First-principles data

PBEsol on r²SCAN+rVV10 geometries gives a (110) superlattice of rutile TiO2 and HfO2 (2 and 2 cation planes in turn, stress-free, space group P-1, the ideal rutile cell's axes a ≤ b) (remark: not checked against measurements) a mean Born effective charge of Ti along a of 5.01 e, a mean Born effective charge of Ti along b of 4.90 e, a mean Born effective charge of Ti along c of 6.75 e, a mean Born effective charge of Hf along a of 5.80 e, a mean Born effective charge of Hf along b of 5.85 e and a mean Born effective charge of Hf along c of 6.20 e.
PBEsol on r²SCAN geometries predicts that Sc substituting for Zn at an IDB*-type inversion domain boundary on (10-10) in zinc oxide (ZnO) [No. 186] (q = +1) (remark: not checked against measurements) has a segregation energy (on the site nearest the fault plane, negative if bound) of 0.000 eV and a segregation energy (on the lowest site near the fault, negative if bound) of -0.063 eV.
transition-state theory on HSE06-D3(BJ)//r²SCAN+rVV10 gives the reaction Ru(tmm)(CO)3 → Ru(tmm)(CO)2* + CO (Ru(tmm)(CO)3 = tricarbonyl(trimethylenemethane)ruthenium) on amorphous Si3N4 with 4.3×10¹⁴ cm⁻² NH2 and 4.3×10¹⁴ cm⁻² NH (A = 1.16 nm², P = 10 Pa) (remark: not checked against measurements; its edge-sharing tetrahedra may be unusually reactive; one patch of a glass that a learned potential made; the slab has a lower form) a Arrhenius activation energy of desorption of the gaseous product (250 °C) of 0.14 eV and a log10 of the rate constant of desorption of the gaseous product in s⁻¹ (250 °C) of 12.9.
ωB97M(2)//PBE0-D3(BJ) gives the gas-phase reaction PH2(OEt) → PH + EtOH (remark: not checked against measurements) a reaction enthalpy at 298 K of 224.9 kJ/mol.